Calculated properties

## Li4HF3 [Pm-3m], -0.75% uniaxial strain along [111]
PET-MAD-S 1.6+D3(BJ) (machine-learned potential) results
energy difference ΔE with respect to the unstrained lattice: 0.186 meV atom⁻¹
axial stress under uniaxial loading (tensile positive): -1.049 GPa